DFT-PBE predicts that orthorhombic LaNiSiZn (Cmmm) has a ΔEf of -0.58 eV/atom.
DFT-PBE gives neutral platinum on the gallium site in rhombohedral GaHg2Pb2Pt (R-3m) (cell size N_atoms = 24) an average displacement of first-nearest-neighbor atoms away from the defect site of -0.086 angstrom and a max. displacement of host atoms of 0.134 angstrom.
PBE+D3(BJ) gives a sheet of PdTa2Se5 (Cmcm) (2 layers) an energy of cleavage of 0.53 J m⁻².
DFT-PBEsol predicts that monoclinic Ge2N8Si3Sn (Pm) has a volume of 12.1 Å³/atom.
DFT (LDA) predicts that a (11-20) slab of trigonal CGe3 (P3m1) (5.3-Å-thick slab) has a mean nearest-neighbour distance of 2.072 angstrom, a vertical distance between the film's topmost and bottommost nuclei of 4.684 angstrom and a shortest interatomic distance of 1.879 angstrom.
DFT (LDA) predicts that tetragonal Al4CuMo (I4/mmm) has a volume of 16.9 Å³/atom.
DFT-PBE gives rock salt HfN (Fm-3m) a bulk elastic modulus of 273 GPa. Experiment gives it a bulk modulus of 260 GPa.
DFT-PBE predicts that an atomically thin sheet of ClNZr has an electron affinity (EA) of 4.90 eV.
PET-MAD-S 1.6 (machine-learned potential) gives NbGe2 (P6222) an elastic stiffness coefficient c44 of 118.7 GPa.
DFT-PBEsol predicts that a neutral vacant nitrogen site (site 1 of 4) in orthorhombic InN6Sc4Y (Cmmm) (cell size N_atoms = 24) has a computed energy separation between the highest filled and lowest empty states of 0.000 eV.
DFT-PBE predicts that a (010) slab of orthorhombic CN4Ti5 (Immm) (8.5-Å-thick slab) has a mean nearest-neighbour distance of 2.045 angstrom, a vertical distance between the film's topmost and bottommost nuclei of 6.548 angstrom and a shortest interatomic distance of 1.955 angstrom.
DFT-r2SCAN predicts that a sheet of NbWS4 (Pm) (1 layer) (remark: doubtful: it includes the strain energy of another functional's geometry) has a ΔEf of -1.00 eV/atom.
DFT-PBE gives the (11-20) surface of MgZnO2 (R3m) (4.9 Å film) an electron affinity (EA) of 3.54 eV.
rSCAN predicts that cobalt on the nickel site in trigonal NiSeTe (P3m1) (1 in every 9 substituted) (remark: doubtful: it includes the strain energy of another functional's geometry) has an energy of substitution of 0.02 eV.
HSE06@PBE gives InAlSb2 (R3m) a computed Eg^dir of 0.775 eV.
DFT-r2SCAN gives a (001) slab of monoclinic NiP2 (7.3-Å-thick slab) a mean nearest-neighbour distance of 2.175 angstrom, a vertical distance between the film's topmost and bottommost nuclei of 6.150 angstrom and a shortest interatomic distance of 2.149 angstrom.